Computed values

Within DFT-PBEsol, a single Nb adatom on bare C54-TiSi2(001) (surface reaction allowed) (remark: the same calculation in r2SCAN+rVV10 missed its lab check; may include a change of the surface itself; it reacts with the surface, and a lower structure may well be missing; the program warned about an electronic state; the thin slab distorts; the surface is metastable, as it has a lower form) is found to have a binding energy against the free atom (positive if bound) of 8.69 eV.
A Ga atom (bonded to 6 O at 1.84 to 2.12 Å) in amorphous phase of In-Ga-Zn-O with 1:4:1 cation stoichiometry (defect-free, melt-quenched sample 8) was studied in DFT-r2SCAN (remark: such values missed their lab check; a learned potential made the glass), where its quadrupole coupling C_Q of ⁷¹Ga equals -26.1 MHz and its field-gradient asymmetry η equals 0.13.
Within DFT-HSE06, Ga on Al's site next to a vacancy of O in α-Al2O3 (R-3c) (charge +1, spin 1/2, about C1 symmetry, nucleus: O with 3 Al at 1.84 to 1.97 Å and 1 Ga at 1.90 Å, 1.9 Å from the atom with the most spin) (remark: this charge is never the stable one) is found to have a net p spin on the atom (in its PAW sphere) of 0.025 electrons.
A Ga atom (bonded to 4 O; to 5 O without the defect; 2.05 Å from the defect) at an O vacancy holding one H (charge +1; as H on metal; the missing O was bonded to 2 In and 1 Ga; nearest metals In at 2.0 Å, Ga at 2.0 Å, In at 2.1 Å, Ga at 3.2 Å and Zn at 3.6 Å) in amorphous phase of In-Ga-Zn-O with 2:1:2 cation stoichiometry was studied in HSE06 on r2SCAN geometries (remark: such values missed their lab check; a learned potential made the glass; includes a lasting rearrangement of the glass), where its quadrupole coupling C_Q of ⁷¹Ga equals 22.2 MHz.
Ca on Hf's site next to interstitial H in monoclinic HfO2 (P21/c) (net spin 1 μB at charge 0 and 0 μB at charge -1) was studied in DD-r2SCAN (remark: one charge is never the lowest (negative U)), where its transition level above valence band (0/-1) equals 1.14 eV and its transition level below conduction band (0/-1) equals 5.44 eV.
Within HSE06 on r2SCAN+rVV10 geometries, ZrO₂:N,Cl in the polar Pca21 orthorhombic phase, 1.56% N and 1.56% Cl anion-site substitution (Zr₃₂O₆₂NCl cell relaxed to zero stress, P reversal in 32 f.u., lowest-energy path obtained with no constraints imposed) (remark: not checked against measurements) is found to have a switching barrier of 40.7 meV per formula unit.
Within r2SCAN with HSE06 band edges, Ru on Al's site in Ga3AlP4 (P-43m) (an ordered alloy) (remark: a charge may not be stable) is found to have a lowest stable charge of -2 e.
scission of surface-bound CoH(PF₃) into surface-bound CoH and PF₃ on the Co/Si termination of CoSi₂(110) was studied in RPBE//rev-vdW-DF2 (remark: this method puts whole depositions too far uphill), where its reaction energy (each species adsorbed separately) equals -0.79 eV.